interstitial H in amorphous In-Sn-Zn oxide (In:Sn:Zn = 3:1:2), 145-atom sample no. 3 by r²SCAN + transition-state theory (remark: a learned potential made the glass; the activation energy is too high, to judge by measurements on In-Ga-Zn oxides) => activation energy of the defect's diffusivity (charge +1, 100 to 400 °C) 1.09 eV, log10 of the diffusivity's Arrhenius prefactor in cm²/s (charge +1, 100 to 400 °C) -1.5
interstitial H in amorphous In2O3 (in cells of 150 atoms), 150-atom sample no. 1 by HISS + transition-state theory with r²SCAN prefactors (remark: a learned potential made the glass; the activation energy is too high, to judge by measurements on In-Ga-Zn oxides) => activation energy of the defect's diffusivity (charge +1, 100 to 400 °C) 1.27 eV, log10 of the diffusivity's Arrhenius prefactor in cm²/s (charge +1, 100 to 400 °C) -1.0
hydrogen interstitial (H_i) in a-In-Ga-Sn-O with In:Ga:Sn = 4:1:1, sample #6, 155 atoms by HISS + transition-state theory with r²SCAN prefactors (remark: a learned potential made the glass; the activation energy is too high, to judge by measurements on In-Ga-Zn oxides) => activation energy of the defect's diffusivity (charge +1, 100 to 400 °C) 1.60 eV, log10 of the diffusivity's Arrhenius prefactor in cm²/s (charge +1, 100 to 400 °C) -1.2
hydrogen interstitial (H_i) in a-In-Hf-Zn-O with In:Hf:Zn = 3:1:2, sample #6, 145 atoms by r²SCAN + transition-state theory (remark: a learned potential made the glass; the activation energy is too high, to judge by measurements on In-Ga-Zn oxides; corrected for the glass's own relaxation) => activation energy of the defect's diffusivity (charge +1, 100 to 400 °C) 1.65 eV, log10 of the diffusivity's Arrhenius prefactor in cm²/s (charge +1, 100 to 400 °C) -0.9
hydrogen interstitial (H_i) in a-In-Sn-Zn-O with In:Sn:Zn = 4:1:1, sample #5, 150 atoms by HISS + transition-state theory with r²SCAN prefactors (remark: a learned potential made the glass; the activation energy is too high, to judge by measurements on In-Ga-Zn oxides) => activation energy of the defect's diffusivity (charge +1, 100 to 400 °C) 1.31 eV, log10 of the diffusivity's Arrhenius prefactor in cm²/s (charge +1, 100 to 400 °C) -1.1
interstitial H atom in amorphous InGaSnZnO of composition In:Ga:Sn:Zn = 2:1:1:2, mean value over samples by r²SCAN + transition-state theory (remark: a learned potential made the glass; the activation energy is too high, to judge by measurements on In-Ga-Zn oxides) => activation energy of the defect's diffusivity (charge +1, 100 to 400 °C) 1.22 eV
a-Ga-Zn-O (Ga:Zn = 1:2) containing an H_i defect, sample #6, 156 atoms by HSE06 (relaxed in HSE06) + transition-state theory with r²SCAN prefactors (remark: a learned potential made the glass; the activation energy is too high, to judge by measurements) => activation energy of the defect's diffusivity (charge +1, 100 to 400 °C) 1.03 eV, log10 of the diffusivity's Arrhenius prefactor in cm²/s (charge +1, 100 to 400 °C) -1.4
interstitial H in amorphous In-Ga-Zn oxide (In:Ga:Zn = 1:3:2), 168-atom sample no. 3 by HSE06 + transition-state theory with r²SCAN prefactors (remark: a learned potential made the glass; the activation energy is too high, to judge by measurements) => activation energy of the defect's diffusivity (charge +1, 100 to 400 °C) 1.53 eV, log10 of the diffusivity's Arrhenius prefactor in cm²/s (charge +1, 100 to 400 °C) -2.3
a-In-Sn-O (In:Sn = 5:1) containing an H_i defect, mean value over samples by r²SCAN + transition-state theory (remark: a learned potential made the glass; the activation energy is too high, to judge by measurements on In-Ga-Zn oxides) => activation energy of the defect's diffusivity (charge +1, 100 to 400 °C) 1.31 eV
a-In-Zn-O (In:Zn = 1:2) containing an H_i defect, sample #3, 156 atoms by r²SCAN + transition-state theory (remark: a learned potential made the glass; the activation energy is too high, to judge by measurements) => activation energy of the defect's diffusivity (charge +1, 100 to 400 °C) 1.11 eV, log10 of the diffusivity's Arrhenius prefactor in cm²/s (charge +1, 100 to 400 °C) -1.7
interstitial H in amorphous InGaZnO4, 168-atom sample no. 6 by r²SCAN + transition-state theory (remark: a learned potential made the glass; the activation energy is too high, to judge by measurements) => activation energy of the defect's diffusivity (charge +1, 100 to 400 °C) 1.22 eV, log10 of the diffusivity's Arrhenius prefactor in cm²/s (charge +1, 100 to 400 °C) -1.9
interstitial H in amorphous In-Ti oxide (In:Ti = 5:1), 155-atom sample no. 4 by DD-PBE0 + transition-state theory with r²SCAN prefactors (remark: a learned potential made the glass; the activation energy is too high, to judge by measurements on In-Ga-Zn oxides) => activation energy of the defect's diffusivity (charge +1, 100 to 400 °C) 1.00 eV, log10 of the diffusivity's Arrhenius prefactor in cm²/s (charge +1, 100 to 400 °C) -1.5
a-In-Mg-O (In:Mg = 5:1) containing an H_i defect, sample #5, 145 atoms by HSE06 (relaxed in HSE06) + transition-state theory with r²SCAN prefactors (remark: a learned potential made the glass; the activation energy is too high, to judge by measurements on In-Ga-Zn oxides) => activation energy of the defect's diffusivity (charge +1, 100 to 400 °C) 0.89 eV, log10 of the diffusivity's Arrhenius prefactor in cm²/s (charge +1, 100 to 400 °C) -2.7